First-principles data

peroxide-type STH defect (q = +2) in a-InGaZnO₄ (low density, 5.24 g cm⁻³), in the few-Å vicinity of a VBM O atom, initially threefold coordinated (Ga 1.88 Å, Zn 1.90 Å, In 2.06 Å)
functional: hybrid DFT (HSE06)
remark: a learned potential made the glass; not checked against measurements, and a related check on crystals missed; a single hole may be bound too weakly; one site in one model
U_eff: -0.40 eV

interstitial C at the interfaces of SiO₂ with both polar surfaces of 4H-SiC, 3.3 Å into the amorphous SiO2 from interface 1, the Si face, (0001), of 4H-SiC against SiO2, bonded to 1 O + 1 Si at charge +2, bonded to 1 O + 2 Si at charge -2
functional: DFT (r2SCAN)
remark: one site in one model; a lower electronic state wasn't relaxed; includes a wider rearrangement of the stack; the same calculation in HSE06 missed its lab check
spacing of the (q/q−1) and (q+1/q) charge transition levels, U_eff = ε(q/q−1) − ε(q+1/q), at q = -1: 1.27 eV